(110) orthorhombic PdNi3 surface in Pmmm, 6.2 Å film by WC -> density of states within about 0.2 eV of the Fermi energy 1.792 states/eV per atom, DOS spin polarization near E_F -84.43 %, largest on-site spin moment 0.791 μ_B
tetragonal CoNiAl2 in P4/mmm by GGA-PBE -> density of states within about 0.2 eV of the Fermi energy 0.464 states/eV per atom, average v_F 4.896 10⁵ m/s, DOS spin polarization near E_F 22.40 %, largest on-site spin moment 0.543 μ_B